First-principles data

| Crystal | Space group | Case | Functional | Remark | Result |
|---|---|---|---|---|---|
| monoclinic HfO₂ | - | nickel interstitial, charge +1, spin 1/2, about Ci symmetry, nucleus: Ni with 4 O at 1.98 to 1.99 Å and 2 Hf at 2.47 to 2.48 Å, part of the defect and with the most spin | r²SCAN on HSE06 geometries | transition-metal guests' couplings missed their lab check; much of the isotropic part may be the PAW potential's error; the orbital term is left out, and may be large | isotropic component of the nickel-61 hyperfine tensor 131 MHz |
| Σ5 (210)[001] symmetric tilt grain boundary in fluorite NiSi2 | - | - | LAK + Landauer transport | the same calculation in r2SCAN missed its lab check on pure metals' clean boundaries; a lower structure may exist | specific resistance (resistance × area) 4.74 fΩ m²; mean electron reflectivity 70.9 %; ballistic Landauer conductance per unit area 0.1496 ×10¹⁵ S/m² |
| RbTaO₃ (perovskite) | - | stress-free, space group Pm-3m, pseudocubic axes a ≤ b ≤ c, single domain at 0 K and fixed strain | LDA | the same calculation in r2SCAN+rVV10 missed its lab check; functionals disagree on whether it's polar; the soft mode is very sensitive to the pseudopotentials | large-signal permittivity along c over ±1 MV/cm 171; induced dipole moment per unit volume along c in a 1 MV/cm field 15.03 μC/cm²; charged energy density for a c-axis field of 1 MV/cm 4.30 J/cm³ |
| binding of F⁻ to [RuF₅(H₂O)]⁻ in water to give [RuF₆]²⁻ and H₂O | - | - | r²SCAN-D4/SMD//B3LYP-D4 with 12 explicit outer waters | the same calculation in ωB97M-V/SMD missed its lab check; the method's mean absolute error on like measurements is 1.9 log units | log stability constant (log₁₀ K) at 25 °C -3.3 |
| cyclo[CH(CH(CH3)2)CH2CH2CH(CH3)CH2CH2] adsorbed on Ru(10-15) | - | - | rev-vdW-DF2 | this method missed its lab check | adsorption energy, with more negative values meaning stronger binding -1.31 eV; formation energy w.r.t. CH₄(g) + H₂(g) 4.92 eV |
| InGaZnO₄ quenched into the amorphous state at 270 K ps⁻¹ | - | O atom (neighbours Zn at 1.91 Å (which has 4 O), In at 2.11 Å (5 O), In at 2.15 Å (3 O); 3.48 Å from the defect) at an O vacancy holding one H (charge -1; as H on metal; the missing O was bonded to 2 In and 1 Ga; nearest metals Zn at 1.7 Å, In at 2.0 Å, In at 2.5 Å, Zn at 3.0 Å and Ga at 3.5 Å) | r2SCAN | such values missed their lab check; a learned potential made the glass; it may ionize in a larger cell; metals trap two of the electrons, and in HSE06 such forms are almost never as stable as charge +1 | electric quadrupole coupling constant C_Q of the O-17 nucleus 5.11 MHz; quadrupole asymmetry parameter η 0.44 |
| amorphous indium gallium zinc oxide with an atomic ratio of In:Ga:Zn = 3:1:2 | - | O atom (bonded to 3 In; to 4 In without the defect; 3.44 Å from the defect) at interstitial H (charge -1; as a hydroxyl; nearest metals Zn at 2.5 Å, Ga at 2.6 Å, Zn at 2.6 Å, Zn at 2.6 Å and In at 2.7 Å) | LAK on r²SCAN geometries | such values missed their lab check; a learned potential made the glass; it may ionize in a larger cell; metals trap two of the electrons, and in HSE06 such forms are almost never as stable as charge +1; includes a lasting rearrangement of the glass; the sign means little, as η is near 1 | electric quadrupole coupling constant C_Q of the O-17 nucleus -3.11 MHz |
| adsorbed AlH(CH₃)Cl on Al-terminated RuAl(100) | - | - | rev-vdW-DF2 | - | minimum Al-Al bond length between adsorbate and surface 2.58 Å; d(Al_ads–Ru_surf), shortest 2.59 Å; d(Cl_ads–Al_surf), shortest 2.42 Å; d(H_ads–Al_surf), shortest 1.76 Å; Al-C bond length of the adsorbed species 1.98 Å; C-H bond length of the adsorbed species 1.10 Å |
| gaseous methanethiol (MeSH) | - | S atom (bonded to H and C), gas phase, single molecule | r²SCAN+rVV10 | - | sulfur–hydrogen bond length 1.34 Å; sulfur–carbon bond length 1.81 Å |
| CH3NCCH2 adsorbed on Si-terminated IrSi(011) (axes b < a < c) | - | - | detailed balance with unit sticking on rev-vdW-DF2 | this method missed its lab check on binding energies | log10 of the rate constant for desorption in s⁻¹ at 200 °C -8.2; log10 of the rate constant for desorption in s⁻¹ at 300 °C -3.5; log10 of the rate constant for desorption in s⁻¹ at 400 °C -0.2 |
| one additional O atom incorporated in an amorphous Ru₅₀Ta₅₀ matrix | - | in one cell, at the most stable site, with nearby atoms Ta 2.10, Ta 2.11, Ta 2.11, Ta 2.12, Ru 2.39 Å away | r2SCAN | a learned potential made the glass | Bader atomic charge q(O) -1.31 e; approximate partial atomic volume of oxygen 6.4 Å3; largest shift in a host atom's position (one tantalum atom) 0.52 Å |
| the gas-phase reaction Ag(NEtMe) → Ag(NHMe) + C2H4 | - | - | CCSD(T)//PBE0-D3(BJ) | not checked against measurements | ΔH‡ (298 K), one step 203.2 kJ mol⁻¹ |
| zircon-type HfSiO₄ | - | hafnium-site gallium, best-case growth conditions for incorporation, μ_Ga = -3.57 eV and μ_Hf = -9.45 eV with the elemental standard states as zero | r²SCAN with HSE06 band edges | not checked against measurements | E_form at the VBM (q = +1) 3.12 eV; E_form at the VBM (q = -1) 4.57 eV; E_form at the VBM (q = -2) 10.77 eV; E_form at the VBM (q = -3) 17.05 eV; defect formation energy at mid-gap 0.94 eV |
| c-Si | - | chlorine interstitial complexed with carbon at a substitutional site, charge +1, C1 symmetry, atom: the defect's Cl, with 2 Si as neighbours | r2SCAN | - | single-atom spring constant k_max along the stiffest direction with all other atoms clamped 21.0 eV/Å²; second-largest eigenvalue of the single-atom Hessian (all other atoms frozen) 6.25 eV/Å²; smallest eigenvalue of the on-site force-constant matrix with all other atoms held fixed 0.97 eV/Å² |
| reaction TaF₅(AsH₃)(g) + e⁻ → TaF₅⁻(g) + AsH₃⁺(g) + e⁻ | - | - | r²SCAN-D4//ωB97X-D3(BJ) | not checked against measurements | 0 K thermochemical limit for the reaction 9.10 eV |
| H elimination from the CH₃CH(CH₂)CH₃ ligand of Ta(CH₃CH(CH₂)CH₃)Cl₄* to give Ta(CH₃C(CH₂)CH₃)Cl₄* and H* on Al-terminated Al₃Ta(110) | - | - | optB88-vdW//rev-vdW-DF2 | this method puts whole depositions too far uphill | energy change of the surface reaction, each species adsorbed on its own 0.53 eV |
| gaseous GeMe(OH)2 | - | name: dihydroxo(methyl)germanium | binary-encounter-Bethe (BEB) theory on Hartree-Fock orbitals with an ωB97M-V threshold | not checked against measurements | total EI cross section (70 eV) 9.33 Å²; total EI cross section (100 eV) 9.26 Å²; total EI cross section (200 eV) 7.56 Å²; total EI cross section (500 eV) 4.53 Å²; total EI cross section (1000 eV) 2.77 Å² |
| Al | Fm3̄m | interstitial H paired with Cu substituting for Al, 108 atoms in the defect-free supercell | r2SCAN | not checked against measurements; only an order of magnitude, with no vibrational entropy | log₁₀ Keq for the pairing reaction X + Y ⇌ XY at 100 °C (dilute limit, concentrations normalized per host atom) 1.9; log₁₀ Keq for the pairing reaction X + Y ⇌ XY at 400 °C (dilute limit, concentrations normalized per host atom) 1.7 |
| sp²-bonded a-BN | - | one HCl molecule, lowest-energy interstitial site of one cell, centre 2.63 Å from the nearest pristine host atom, shortest contact with the host H···N 1.47 Å, static configuration | r²SCAN+rVV10 | the glass is a bond-switching model; for the intact gas, which may also react with the glass | highest harmonic normal-mode frequency of the gas species with the glass network fixed 1510 cm^-1; 2nd highest harmonic normal-mode frequency of the gas species with the glass network fixed 900 cm^-1; 3rd highest harmonic normal-mode frequency of the gas species with the glass network fixed 800 cm^-1; 4th highest harmonic frequency from the guest-only partial Hessian 230 cm^-1; 5th highest harmonic frequency from the guest-only partial Hessian 110 cm^-1; 6th highest harmonic frequency from the guest-only partial Hessian 50 cm^-1 |
| amorphous In-Ga oxide (In:Ga = 2:1) | - | In atom (bonded to 7 O at 2.11 to 2.64 Å), defect-free, quenched sample 2 | HSE06 on r²SCAN geometries | such values missed their lab check, which had only other elements; a learned potential made the glass | indium-115 quadrupolar coupling C_Q -185 MHz |
| unimolecular decomposition of TaF₃(OH)(g) to TaF₂(OH)(g) and F(g) | - | - | PBE0-D3(BJ)//ωB97X-D3(BJ) | not checked against measurements | D_0 5.75 eV |
| 3C-SiC | F-43m | N migration by the vacancy mechanism, path: the lowest for long-range travel, on Si's site, paired with a vacancy of Si, charge -1 | HSE06 | a rival form or path lies close; not checked against measurements | lowest eigenvalue of the saddle-point elastic dipole tensor relative to the orientation-averaged ground state (positive for lattice expansion) -11.8 eV; middle principal value of the elastic dipole difference between the transition state and the orientational average of the ground state, positive for expansion 19.1 eV; maximum eigenvalue of the elastic dipole difference P_saddle − ⟨Pgs⟩, with ⟨ ⟩ the average over orientations (positive = expansive) 32.8 eV |
| H at an interstitial site in amorphous In-Ga-Zn oxide (In:Ga:Zn = 4:1:1 at. ratio) | - | - | HISS | a learned potential made the glass; not checked against measurements; some of its traps are shallow in r2SCAN, and may ionise in a larger cell | standard deviation over samples of the +1/-1 occupancy level, each charge at its most stable site 0.15 eV |
| bare ruthenium(0001) versus amorphous Al₂O₃, OH coverage 7.2 nm⁻² | - | initial uptake of (ethylcyclopentadienyl)(pyrrolyl)ruthenium with no inhibitor, p_precursor = 10 Pa | transition-state theory on rev-vdW-DF2//r²SCAN+rVV10 (no better than guessing on published processes) | this method missed its lab check on sticking probabilities; first steps on ideal surfaces, not a film's selectivity; one patch of a glass that a learned potential made; the limits are for a further step that takes 1 s or no time; the slab has a lower form; this approach missed its lab check on selectivity; uptake on Al2O3 is rough; uptake on Ru(0001) may be too high | minimum log10 ratio of the uptake rate on Ru(0001) to that on Al₂O₃ at 250 °C 0.0; upper limit of the log10 uptake-rate ratio Ru(0001)/Al₂O₃ at 250 °C 5.9 |